Calculated properties

r2SCAN run on CdAl5O8 (F-43m) finished: K_0 = 193 GPa
r2SCAN, with independent particles run on Mn₅Ga (Cmmm) finished: extinction coefficient κ of the film at a wavelength of 248 nm = 2.54, n (film, λ = 248 nm) = 2.00
r2SCAN+rVV10, for the best-conducting or the mean polarisation run on Sr₄LaTe₅ (I4/mmm) finished: interband onset energy (interband ε₂ = 1, best-conducting or average polarisation) = 1.14 eV, energy of the first plasmon for the polarisation of highest conductivity or averaged over polarisations = 0.94 eV
Boltzmann equation in the hybrid HSE06, with S's mass set to 127.6 run on BiRhS (P2₁3), temperature: 300, mass of: S, mass: 127.6 finished: proportion of lattice thermal conductivity due to interband phonon tunnelling at 300 K (Boltzmann transport, HSE06, modified mass for one element) = 0.77 %, four-phonon scattering fraction for heat-carrying phonons at 300 K (BTE, HSE06, one element's mass changed) = 2.4 %, Λ_50% of κ_L accumulation (300 K, BTE, HSE06, one element's mass changed) = 113.6 nm, a-axis lattice thermal conductivity at 300 K (BTE, HSE06, atomic mass of one element modified) = 10.65 W/m-K, κ_L along b at 300 K (BTE, HSE06, one element's mass modified) = 10.65 W/m-K, c-axis κ_L at 300 K (HSE06, phonon BTE, one element's mass modified) = 10.65 W/m-K
r2SCAN run on Sc₃AlN (Pm-3m) finished: rms group velocity of electrons at the Fermi energy = 3.57 10⁵ m/s
strained cells' stresses (r2SCAN+rVV10) run on Hf₂N₂S (Immm) finished: longitudinal elastic constant supplied to AMSET = 243 GPa
r2SCAN run on Y₃As₂Se (Immm) finished: r2SCAN square-wire resistivity ρ (w = 8 nm, T = 300 K) = 32.9 μΩ cm
Boltzmann transport at a constant relaxation time (r2SCAN's bands fitted to HSE06's, with spin-orbit coupling) run on AgZn₂InSe₄ (I-42m), temperature: 900, bands: hse06, doping: 19 finished: thermoelectric power from the band structure alone for 10¹⁹ electrons/cm³ at 900 K = -188 μV/K, transport effective mass at an electron density of 10¹⁹ cm⁻³ and 900 K = 0.16 m_e, N_v*K* (n-type, 10¹⁹ cm⁻³, 900 K) = 0.8, (S²σ)_max for electron doping (CRTA, τ = 10 fs, T = 900 K) = 6.7 μW/(cm K²), best-axis power factor S²σ at optimal electron doping at 900 K for a relaxation time of 10 fs = 6.7 μW/(cm K²), n-type power factor anisotropy at 900 K (best-axis peak over worst-axis value at the same doping) = 1.0
r2SCAN run on La4Pb2O (I4/mmm), (001) surface finished: surface energy = 0.44 J/m2
r2SCAN+U run on Cr₂TiO₅ (Cmcm) finished: calculated band-gap energy = 1.84 eV
r2SCAN+rVV10 run on chalcopyrite ZnGeP2 (I-42d) finished: maximum acousto-optic figure of merit M_2 for longitudinal waves = 29.08 10⁻¹⁵ s³/kg, highest value of the Brillouin figure n⁷p²/(ρv) = 94.1 10⁻⁹ m² s/kg, pressure dependence of the mean index of refraction d⟨n⟩/dP = -8.90 10⁻³ per GPa, stress-optical constant C_max = 24.5 per TPa
r2SCAN+rVV10 run on TlCrSnS4 (Pm) finished: calculated band-gap energy = 0.89 eV
the Boltzmann equation for a metal (on r2SCAN's electron-phonon coupling, with PBEsol's spin-orbit correction) run on HfZr5N4 (C2/m) finished: electron MFP at 300 K (r²SCAN, incl. SOC correction if any) = 3.4 nm, ρ_ph(300 K) from r2SCAN with any SOC correction = 55.35 μΩ cm, r2SCAN resistivity of a square wire of width 8 nm at 300 K, including any spin-orbit correction = 44.0 μΩ cm, Drude relaxation time at 300 K (r2SCAN, with any spin-orbit correction) = 7.7 fs, maximum-to-minimum directional resistivity ratio = 3.20, phonon-limited electrical resistivity at 300 K in the lowest-resistivity direction = 33.77 μΩ cm
r2SCAN with independent particles and HSE06's gap, where absorption reaches 1 per μm run on InSiS₃ (P-31m), gap: HSE06, wavelength: 589, thickness: 500 (remark: by direct transitions alone, 0.44 eV above the indirect gap) finished: photon energy at α = 1 × 10⁴ cm⁻¹ = 3.00 eV
r2SCAN run on Rh₂ZrSi (Cmcm) finished: K_0 = 211 GPa
r2SCAN+rVV10 run on Ag₃PTe₄ (Pmn2₁) finished: K_0 = 41 GPa